{"formula": "NiNb2S4TeSe", "sg": "P-1, triclinic", "xc": "r2SCAN+D3(BJ)", "formation energy referenced to the C2/m phases of NiNb2S4Se2 and NiNb2S4Te2 [meV per atom]": 0.116}
{"formula": "NiSiP2", "sg": "P3m1, trigonal", "case": "(11-20)-oriented surface, film thickness 6.9 Å", "xc": "r2SCAN", "mean nearest-neighbour distance [angstrom]": 2.178, "distance between the top and bottom atomic planes of the slab [angstrom]": 5.715, "minimum nearest-neighbour distance [angstrom]": 2.119}
{"formula": "Ca3Pd2Au7", "sg": "C2/m, monoclinic", "xc": "vdW-DF-C09", "average DOS within approximately ±0.4 eV of the Fermi level [states/eV per atom]": 0.366}
{"formula": "Ru2Co2NiAl5", "sg": "R-3m, rhombohedral", "case": "(11-20)-oriented surface, film thickness 8.2 Å", "xc": "r2SCAN", "average DOS within approximately ±0.2 eV of the Fermi level [states/eV per atom]": 0.613}
{"formula": "Ru2Co2NiSi10", "sg": "C2/m, monoclinic", "xc": "PBEsol", "average DOS within approximately ±0.4 eV of the Fermi level [states/eV per atom]": 0.296, "isotropic shear modulus μ (Hill approximation) [GPa]": 64.06, "VRH Young's modulus [GPa]": 172.5, "ν (Hill average)": 0.346, "polycrystalline P-wave velocity [km/s]": 7.059, "transverse elastic wave velocity in the polycrystal [km/s]": 3.423}
{"formula": "Nb12BiSb3", "sg": "Fm-3", "xc": "PBEsol", "average DOS within approximately ±0.4 eV of the Fermi level [states/eV per atom]": 0.705, "formation energy referenced to the Pm-3n phases of Nb3Bi and Nb3Sb [meV per atom]": 0.487}
{"formula": "ZrSe3", "case": "Sb replacing Se (Sb_{Se}) (3-fold site) in a sheet, x_Sb = 8.33%", "xc": "r2SCAN", "remark": "doubtful: the cells may differ in a second way, such as a distortion that only some of them made, so their differences needn't come from the stated change", "average DOS within approximately ±0.4 eV of the Fermi level [states/eV per atom]": 0.219}
{"formula": "HfTa2Nb2", "sg": "R-3m, rhombohedral", "case": "(10-11)-oriented surface, film thickness 11.7 Å", "xc": "WC", "E_vac − EF [eV]": 3.80}
{"formula": "DyNi2Ge2", "sg": "I4/mmm, tetragonal", "case": "(1 0 0)-oriented surface, film thickness 8.1 Å", "xc": "PBEsol", "surface energy per unit area [J/m2]": 1.60}
{"formula": "La4Sc", "sg": "I4/mmm, tetragonal", "case": "(1 0 1)-oriented surface, film thickness 7.2 Å", "xc": "r2SCAN", "average DOS within approximately ±0.2 eV of the Fermi level [states/eV per atom]": 1.636}
{"formula": "MnFe3Co2", "sg": "Cmmm, orthorhombic", "case": "(0 1 0)-oriented surface, film thickness 11.9 Å", "xc": "r2SCAN", "mean nearest-neighbour distance [angstrom]": 2.433, "distance between the top and bottom atomic planes of the slab [angstrom]": 10.13, "minimum nearest-neighbour distance [angstrom]": 2.403}
{"formula": "CaCuSn", "sg": "P-62m, hexagonal", "case": "(10-10)-oriented surface, film thickness 12.7 Å", "xc": "PBEsol", "calculated band gap Eg [eV]": 0.00}